DFT results

When a single selenium atom on a suspended single-layer 1H-WS2 membrane with one sulfur atom missing from its upper side is calculated with HSE06-D3(BJ) on r2SCAN+rVV10 geometries (remark: barely checked against measurements), the energy of the most stable site referenced to the pristine-sheet adatom is -4.42 eV. When a C atom (in C4H10N; bonded to 3 H and C; one of 3 alike) of the adsorbed product of the step SiH2(NHtBu)2 → SiH2(NHtBu)* + NHtBu* on TiN(100) (clean surface) (surface concentration Γ = 0.86 nm⁻²) is calculated with r2SCAN ΔSCF on r2SCAN+rVV10 geometries (remark: its lab check passed, but had no case like this; the program warned about the relaxation's electronic state; the product may have lower forms; the hole is probably overscreened in this small cell), the binding energy of the C 1s photoemission line (zero at the Fermi level, calibrated using one measured line) is 285.95 eV. We ran PBEsol on the band of the rock of NH2 bonded to Si (mixed with the bend of NH bonded to two Si; the lower in wavenumber of 2 such; one mode per cell) at the reacting site before the step N-MoF5* + N2H4 → N-MoF4(NHNH2)* + HF (earlier: MoF6 binds at N-H and loses F as HF; one surface proton had also moved) on β-Si3N4(0001) with NH2 and NH coverages of 6.0 and 6.0 nm⁻² (in-plane cell area of 1.5 nm²) (remark: such values missed their lab check in r2SCAN+rVV10) and found that its harmonic vibrational frequency is 782 cm-1. When a shorted capacitor of wurtzite Al0.67Sc0.33N (0001) between W(110) electrodes (8 cation planes thick, ordered alloy with zigzag chains of the rarer cation, bcc W strained to fit the film, abrupt single-domain model, polarized from bottom to top, with one N moved from the film's outermost layer into the electrode at the top interface, one per 83 Å², neutral cell, planes counted from the interface that the polarization points away from) is calculated with r2SCAN+rVV10 (remark: not checked against measurements), the layer-resolved density of states at EF for cation layer 7 is 0.016 per eV per cation and the layer-resolved density of states at EF for cation layer 8 is 0.071 per eV per cation.